Calculated properties

crystal, symmetry, case, theory, remark, result
nitrogen-doped SiGe (F-43m) with a dopant concentration of 8.7×10²⁰ atoms/cm³ (3.7% of the germanium replaced), -, "ordered alloy, neutral dopants in a periodic supercell, undoped r2SCAN lattice parameters, 3m site symmetry, without SOC", HSE06 on r2SCAN geometries, "not checked against measurements; another form is close in energy, and other methods may prefer it", shift on doping of the lowest level into which the conduction band edge splits (majority spin) -0.128 eV; spectral weight of the lowest level into which the conduction band edge splits (majority spin) 56 %; shift on doping of the second-lowest level into which the conduction band edge splits (majority spin) 0.228 eV; spectral weight of the second-lowest level into which the conduction band edge splits (majority spin) 31 %
reaction cyclo[CH(SiCl3)CHCHCHCH]* → cyclo[CH(SiCl2)CHCHCHCH]* + Cl* on Si-terminated C49-TiSi2(021) (axes a < c < b), -, -, harmonic transition-state theory on r2SCAN+rVV10//rev-vdW-DF2, the same calculation in rev-vdW-DF2 missed its lab check on barriers; DFT didn't follow the whole path, "log10 of the forward rate constant in s⁻¹ (200 °C) 3.3; log10 of the forward rate constant in s⁻¹ (300 °C) 4.6; log10 of the forward rate constant in s⁻¹ (400 °C) 5.6; log10 of the backward rate constant in s⁻¹ (300 °C, per site at unit coverages) -2.0; log10 of the reaction probability per collision from the gas (300 °C) -3.1"
gaseous PdCp(allyl), -, -, PBE0-D3(BJ), -, dipole moment 1.22 D; HOMO energy -5.47 eV; calculated HOMO-LUMO gap 4.35 eV; zero-point energy 405.0 kJ/mol; standard entropy at 298 K 392 J/(mol K); harmonic wavenumber of the strongest infrared band 784 cm-1
gaseous SnH3Ph, -, name: trihydrido(phenyl)tin, CCSD(T)//ωB97X-D3(BJ), not checked against measurements; the ion is at best metastable, adiabatic electron affinity -0.30 eV; anion vertical detachment energy 1.15 eV
clean NiAl(110) surface, -, "C atom (in a molecule with no bond to the surface; bonded to 3 H and C; one of 2 alike) of intact adsorbed Ru(EtCp)2, adsorbate coverage of 1.08 per nm²", r2SCAN on r2SCAN+rVV10 geometries, -, Bader charge of C (ground state) 0.00 e
amorphous oxide with a metal composition of In:Ga:Zn = 1:1:2, -, "O atom (bonded to 2 In and 2 Zn at 1.93 to 2.17 Å), pristine, quenched model 6", LAK on r2SCAN geometries, such values missed their lab check; a learned potential made the glass, quadrupole coupling C_Q of ¹⁷O -0.93 MHz
gas-phase reaction Si(CH3)2(N(CH3)2)2 + B(OH)(OSiH3)2 → Si(CH3)2(N(CH3)2)(OB(OSiH3)2) + HN(CH3)2, -, second reactant: a molecular model of boron's hydroxyl; surface modeled: silica, r2SCAN-D4//ωB97X-D3(BJ), not checked against measurements, reaction enthalpy at 298 K -60.4 kJ/mol
gas-phase dissociation Si(allyl)Me3 → Si(allyl)Me2 + CH3, -, -, B2GP-PLYP-D3(BJ)//ωB97X-D3(BJ), not checked against measurements, bond dissociation energy at 0 K 3.83 eV
monoclinic HfO2, No. 14, "H_i–H_i complex, most stable geometry for each charge state", DD-r2SCAN, the pair may not be bound; not checked against measurements, transition level above valence band (+2/0) 3.89 eV; pressure coefficient of the transition level's height above the valence band (+2/0) 13 meV/GPa; pressure coefficient of the transition level's depth below the conduction band (+2/0) -5 meV/GPa
MoO2Cl2* → MoO2Cl* + Cl* on Mo(110) precovered with 10.7 Si/nm², -, cell cross-section 1.12 nm^2, harmonic transition-state theory on optB88-vdW//rev-vdW-DF2, "the same calculation in rev-vdW-DF2 missed its lab check on clean surfaces' barriers; may be too fast, as any rise to the separated fragments isn't counted", log10 of the reaction probability per collision from the gas (300 °C) 0.0
gaseous B(PH3), -, name: (phosphine)boron, binary-encounter-Bethe (BEB) theory on Hartree-Fock orbitals with an ωB97M-V threshold, not checked against measurements; a ground state's spin is unsure, "electron-impact ionization rate coefficient (Maxwellian electrons, kT = 2 eV) 9.3e-16 m³/s; electron-impact ionization rate coefficient (Maxwellian electrons, kT = 3 eV) 4.5e-15 m³/s; electron-impact ionization rate coefficient (Maxwellian electrons, kT = 5 eV) 1.9e-14 m³/s; electron-impact ionization rate coefficient (Maxwellian electrons, kT = 10 eV) 7.1e-14 m³/s"
amorphous In-Ga-O with In:Ga = 1:2, -, "In atom (neighbours O at 2.03, 2.06, 2.10 and 2.16 Å; nearest metal Ga at 3.19 Å; 4.99 Å from the defect) at an O vacancy (charge +1; the missing O was bonded to 1 In and 2 Ga; nearest metals In at 1.9 Å, Ga at 1.9 Å, Ga at 2.3 Å, Ga at 3.1 Å and Ga at 3.7 Å)", LAK on r2SCAN geometries, not checked against measurements; a learned potential made the glass; the isotropic part lacks core polarization; this form is never the stable one in HSE06, isotropic ¹¹⁵In hyperfine coupling 91.0 MHz; principal ¹¹⁵In hyperfine value (smallest in size) 87.0 MHz; principal ¹¹⁵In hyperfine value (middle in size) 87.0 MHz; principal ¹¹⁵In hyperfine value (largest in size) 100 MHz
"Cu(100), with half a layer of Cl in fourfold hollows (c(2×2))", -, "reaction H2 → H* + H* (on the surface's metal atoms), simulation cell cross-section 1.01 nm²", r2SCAN+rVV10, -, H-H distance at the transition state (a bond that the reaction breaks) 1.28 Å; lower bound on the transition state's imaginary frequency 882 cm-1
(101)-oriented α-cristobalite SiO2 with a single-silanol surface concentration of 4.9 × 10¹⁴ cm⁻², -, "surface O atom (bonded to Si, and to Hf of the adsorbate; 0.4 Å below the adsorbate-free surface's top heavy atom) beside the adsorbed product of the step Hf-O-H* + Hf(NMe2)4 → Hf-O-Hf(NMe2)3* + HNMe2 (earlier: HfCl4 binds at O-H and loses Cl as HCl, then H2O replaces the grafted group's Cl with OH, releasing HCl (three times)), adsorbate coverage of 0.61 per nm²", r2SCAN+rVV10, the product may have lower forms, bond length O-Si 1.61 Å; bond length O-Hf (to the adsorbate) 1.96 Å
gas-phase dissociation RhCp(CO)(CNMe) → RhCp(CNMe) + CO, -, CNMe: methyl isocyanide, B2GP-PLYP-D3(BJ)//ωB97X-D3(BJ), not checked against measurements; a ground state's spin is unsure, bond dissociation energy at 0 K 2.83 eV
coherently strained Pt on W(100), -, 2 atomic layers, r2SCAN+rVV10, the slab's magnetism may be an artefact, work function 4.84 eV; shortest distance from the first layer to substrate W 2.59 Å; Bader charge per atom of the first layer -0.63 e; magnitude of the top layer's Hirshfeld spin moment per atom 0.00 μB; top layer's d-band centre relative to the Fermi level -2.17 eV
amorphous InGaZnO4 generated with a cooling rate of 3 K/ps, -, "In atom (bonded to 5 O; 3.70 Å from the defect) at interstitial H (charge -1; as a hydroxyl; nearest metals Ga at 2.4 Å, In at 2.5 Å, Zn at 2.6 Å, In at 2.6 Å and Ga at 3.5 Å)", LAK on r2SCAN geometries, "such values missed their lab check, which had only other elements; a learned potential made the glass; metals trap two of the electrons, and in HSE06 such forms are almost never as stable as charge +1; includes a lasting rearrangement of the glass", quadrupole coupling C_Q of ¹¹⁵In -214 MHz
the aqueous cleavage of the Ti-N bond of Ti(OH)3-NHTi(OH)3 (a cluster model of the oxidised surface of a nitride of Ti) by HF2⁻ with NH4⁺, -, "3 further explicit waters, etchant at 1 mol/L, its parts already together, a path on which the metal first binds the new group", ωB97M-V/SMD//B3LYP-D4, "this method missed its lab check; the metal has fewer neighbors than in many solids, so may react far more easily than its film; the metal may hold too few waters; ωB97M-V's barriers on metals are below measured ones; forms with a further bridge, which can be much lower, were left out", gas-phase electronic part of the Gibbs energy barrier at 25 °C 4.0 kJ/mol; continuum solvation part of the Gibbs energy barrier at 25 °C 41.4 kJ/mol; zero-point part of the Gibbs energy barrier at 25 °C -11.5 kJ/mol; thermal enthalpy part of the Gibbs energy barrier at 25 °C 2.6 kJ/mol; entropic (-TΔS) part of the Gibbs energy barrier at 25 °C -8.2 kJ/mol
zinc blende Zn0.67Mg0.33O with uncompensated vacancies on 2.08% of the O sites, -, "zero pressure, one Zn32Mg16O47 SQS", r2SCAN+rVV10, not checked against measurements, energy relative to the wurtzite phase 26.7 meV per formula unit
HfC, No. 225, "copper diffusion by exchange with a vacancy, Hf-site species + V_Hf pair, chemical-potential range cut off by elemental precipitation or spontaneous vacancies, stability against other compounds not imposed", PBEsol on r2SCAN geometries, the same calculation in r2SCAN missed its lab check; a lower path may be missing; diffusion in real samples may be far faster, activation energy of diffusion with equilibrium vacancies (Hf-rich) 10.28 eV; activation energy of diffusion with equilibrium vacancies (C-rich) 9.06 eV
acid hydrolysis of the Zr–N bond by aqueous H3O⁺ in the Zr(OH)3-NHZr(OH)3 cluster model of an oxidized zirconium nitride surface, -, "3 extra explicit H2O, [etchant] = 1 M, hydrolysis pathway", r2SCAN-D4/SMD//B3LYP-D4, "this method missed its lab check; includes the metal's uptake of water; the metal may hold too few waters; forms with a further bridge, which can be much lower, were left out", Gibbs energy of the reactant complex relative to the separated reactants (25 °C) -153.1 kJ/mol; Gibbs energy of the product complex relative to the separated reactants (25 °C) -179.5 kJ/mol
gaseous AlH, -, name: aluminium monohydride, binary-encounter-Bethe (BEB) theory on Hartree-Fock orbitals with an ωB97M-V threshold, not checked against measurements, "electron-impact ionization rate coefficient (Maxwellian electrons, kT = 2 eV) 7.2e-16 m³/s; electron-impact ionization rate coefficient (Maxwellian electrons, kT = 3 eV) 3.8e-15 m³/s; electron-impact ionization rate coefficient (Maxwellian electrons, kT = 5 eV) 1.6e-14 m³/s; electron-impact ionization rate coefficient (Maxwellian electrons, kT = 10 eV) 5.5e-14 m³/s"
WCl(a) → W(a) + Cl(a) dissociation step on the Si-terminated (112) facet of tetragonal WSi2, -, -, r2SCAN+rVV10//rev-vdW-DF2, the same calculation in rev-vdW-DF2 missed its lab check, activation barrier from the adsorbed reactant 1.53 eV
NbSi2, No. 180, N_i, r2SCAN, -, relaxation volume (243-site supercell) 10.0 Å³; distance from the defect atom to the nearest Si atom 1.73 Å; Bader charge of the N defect atom -2.21 e
clean c-TaN(100) with a distorted structure, -, "surface Ta atom (bonded to 5 N, and to Si of the adsorbate; 0.5 Å below the adsorbate-free surface's top heavy atom; one of 2 alike) beside reacted Si2H6 (split into 2 × SiH3 (on Ta)), adsorbate coverage of 0.65 per nm²", r2SCAN ΔSCF on r2SCAN+rVV10 geometries, "its lab check passed, but had no case like this; the thin slab distorts; the surface is metastable, as it has a lower form; the slab is probably too thin, so it may be 0.4 eV off; its calibration, in a metal, may not carry over; other products may be lower", "core-level Ta 4f7/2 binding energy (from the Fermi level, calibrated to one measured line) 23.60 eV"
aqueous [TeO2(OH)]⁻, -, "trigonal pyramidal, singlet", ωB97M-V/SMD//B3LYP-D4 with no outer waters, -, Wiberg bond order from Te to oxo 1.04; Wiberg bond order from Te to hydroxide 0.62
HfO2/Si(001) interface, -, O atom (bonded to 3 Hf at 2.09 to 2.12 Å; 3.2 Å from the defect's centre; 2.4 Å into the amorphous HfO2 from the interface) at a Si dangling bond (backed by three Si) with added Cl (charge 0; 0.3 Å into the amorphous HfO2 from the interface) in a stack, HSE06 ΔSCF, atoms' shifts narrowly missed their lab check; one small model of the interface, core-level O 1s binding-energy shift (relative to the same atom without the defect) -0.08 eV
2H-MoSe2 (P63/mmc) with Br on 6.25% of the Se sites (2.0×10²¹ cm⁻³), -, "bulk layered crystal, periodic array of neutral dopants, at the undoped r2SCAN+rVV10 lattice, no spin-orbit coupling", HSE06 on r2SCAN+rVV10 geometries, not checked against measurements; its carriers are neither clearly free nor bound; the conduction band edge is ill-defined, shift on doping of the lowest level into which the conduction band edge splits (majority spin) -0.836 eV; spectral weight of the lowest level into which the conduction band edge splits (majority spin) 15 %; shift on doping of the second-lowest level into which the conduction band edge splits (majority spin) -0.224 eV; spectral weight of the second-lowest level into which the conduction band edge splits (majority spin) 38 %; shift on doping of the third-lowest level into which the conduction band edge splits (majority spin) -0.111 eV; spectral weight of the third-lowest level into which the conduction band edge splits (majority spin) 19 %
4H-SiC, No. 186, "C_i–P_Si complex, 4H polytype, charge state 0, point group Cs", RPBE at r2SCAN's lattice, -, bond length C-C (at the defect) 1.407 Å; bond length P-C (the shortest at the defect) 1.676 Å
clean (110) surface of tungsten, -, "(cyclopentadienyl)tris(dimethylamido)hafnium adsorbed on a full inhibitor layer of butylamine (bound by BuNH2 → C4H10N* + ½ H2; 6.1 per nm²), less one molecule per cell,, simulation cell cross-section 1.48 nm²", transition-state theory on rev-vdW-DF2//r2SCAN+rVV10, not checked against measurements; with estimated vibrations, log10 of the rate constant of molecular desorption in s⁻¹ (150 °C) 12.9
"dissociative electron ionisation of an isolated InHCl2 molecule giving neutral InCl2, H⁺ and 2 outgoing electrons", -, -, r2SCAN-D4//ωB97X-D3(BJ), not checked against measurements, thermochemical threshold energy at 0 K 16.34 eV
zincite (ZnO), -, "F_O, charge state +1, free-carrier scattering neglected, defect concentration 1 × 10²⁰ cm⁻³, T = 300 K, RTA", PBEsol (partly with r2SCAN force constants) + T-matrix and Boltzmann transport, the same calculation in r2SCAN missed its lab check on dopants that give free carriers; the defect's scattering is probably a little low, phonon frequency (below which 50% of the heat is carried) 1.9 THz; phonon mean free path (below which 50% of the heat is carried) 150 nm